{"formula": "Ru at the Σ19 (331)[1-10] symmetric tilt grain boundary in fcc Cu", "case": "substituting for Cu 3.5 Å from the boundary plane, one solute atom per 1.11 nm²", "xc": "r2SCAN", "remark": "this method missed its lab check", "segregation energy from substitutional solution in bulk copper (negative when the solute is bound) [eV]": 0.12}
{"formula": "Bi at the Cu(111)/Ti(0001) coincidence interface", "case": "one solute atom per 0.66 nm², matched at 4:3 surface cells, rotated by 30°, Ti strained by -0.6% and -0.6%", "xc": "r2SCAN", "remark": "not checked against measurements; an idealized interface, with no sites tried inside the Ti", "segregation energy at the preferred site with respect to the substitutional position in bulk Cu (negative = exothermic) [eV]": -0.42}
{"formula": "Ti at the coincidence interface of Cu(111) with two sheets of 2H-MoS2", "case": "one solute atom per 1.04 nm², matched at 19:12 surface cells, rotated by 6.6°, MoS2 strained by -0.2% and -0.2%", "xc": "r²SCAN+rVV10", "remark": "not checked against measurements; an idealized interface, with no sites tried inside the MoS2", "segregation energy at the preferred site with respect to the substitutional position in bulk Cu (negative = exothermic) [eV]": -0.61}
{"formula": "Ru at the coincidence interface of Cu(111) with Ta-terminated rock-salt TaN(111)", "case": "substituting on the most open Cu site, one solute atom per 0.72 nm², matched at 13:9 surface cells, rotated by 13.9°, TaN strained by -2.3% and -2.3%", "xc": "r2SCAN", "remark": "not checked against measurements; an idealized interface, with no sites tried inside the TaN; the partner has distorted", "segregation energy from substitutional solution in bulk copper (negative when the solute is bound) [eV]": -0.75}
{"formula": "Zn at the Cu(111)/C-terminated 3C-SiC(1̄1̄1̄) coincidence interface", "case": "substituting for Cu 0.9 Å from the interface plane, one solute atom per 0.72 nm², matched at 13:9 surface cells, rotated by 13.9°, SiC strained by -1.4% and -1.4%", "xc": "r2SCAN", "remark": "not checked against measurements; an idealized interface, with no sites tried inside the SiC", "segregation energy from substitutional solution in bulk copper (negative when the solute is bound) [eV]": -0.07}